First-principles data

Compound; Space group; System; Theory; Strain energy per atom [meV per atom]; Uniaxial stress (tension positive) [GPa]
HfTi2; C2/m, No. 12; +2.4% uniaxial strain parallel to [001]; PET-OMat-S (machine-learned potential); 3.810; 2.612